the gas-phase dissociative electron attachment e⁻ + TeHEt → TeH + C2H5⁻ by ωB97M-V//ωB97X-D3(BJ) (remark: not checked against measurements) -> thermochemical threshold energy at 0 K 2.34 eV
gadolinium-doped tetragonal HfO2 (space group P42/nmc) with Gd on 6.25% of its cation sites and compensating vacancies on 1.56% of its O sites, relaxed lattice parameters and positions (zero stress), one Hf30Gd2O63 SQS, no configurational averaging by PBEsol (remark: not checked against measurements) -> shortest edge of the pseudocubic cell 5.067 Å, middle edge of the pseudocubic cell 5.079 Å, longest edge of the pseudocubic cell 5.147 Å